Computed values

| Compound | Space group | Case | Theory | Remark | Result |
|---|---|---|---|---|---|
| TaMo2 | Fd-3m | - | SCAN | - | calculated E_g 0.0 eV |
| RbSeO2F | No. 11 | -1.6% biaxial strain in the (001) plane | WC | - | calculated E_g 3.6 eV |
| IBr3 | No. 2 | at 3 GPa | HSE06+D3 | - | calculated direct gap E_g,dir 1.880 eV; directionally averaged hole effective mass (harmonic mean) 1.589 m_e |
| FeCu7 | No. 225 | - | MACE-MPA-0 (machine-learned potential) | - | polycrystalline longitudinal sound velocity 4.744 km/s; polycrystalline shear wave velocity 2.298 km/s; Debye temperature from elastic constants 334.7 K |
| A15 triniobium aluminide | No. 223 | at 4.5 GPa | AM05 | - | volume per atom 17 Å³ per atom |
| YFe2C2 | No. 139 | - | PET-OMat-S (machine-learned potential) | - | bulk modulus K 157 GPa |
| NaAgIn2Se4 | No. 39 | - | r2SCANh | doubtful: it includes the strain energy of another functional's geometry | relative energy E_rel (reference: I-4 ordering) 45.91 meV/atom |
| SrMgGa4 | No. 187 | - | DFT (r2SCAN) | - | volume per atom 21 Å³ per atom |
| C2Cl4N3P | Cmcm | +1.5% biaxial strain in the (010) plane | HSE06+D3 | - | unit cell dimension a 7.399 Å; b 12.75 Å; unit cell dimension c 8.898 Å; crystal density 1.891 g/cm3; ⟨d_NN⟩ 1.553 Å; minimum first-shell coordination distance d_min of C 1.306 Å |
| AuAl8 | No. 139 | -0.75% biaxial strain in the (100) plane | DFT (r2SCAN) | - | unit cell dimension c 3.946 Å; crystal density 4.832 g/cm3; ⟨d_NN⟩ 2.801 Å; minimum first-shell coordination distance d_min of Al 2.794 Å; maximum first-shell bond length around aluminum 2.856 Å; ε_⊥ (normal to the (100) plane) 0.534 % |
| Zn2OCl2 | No. 70 | +1% uniaxial strain along [001] | r2SCAN0 | - | calculated E_g 5.0 eV |
| C6H12N2S4 | No. 2 | - | rMGGAC | - | absorption edge at α = 10 μm⁻¹ 1.684 eV; R(589 nm) 16.99 %; 589 nm refractive index 2.136; absorption index k at 589 nm 0.677; 193 nm refractive index 1.951; absorption index k at 193 nm 0.562 |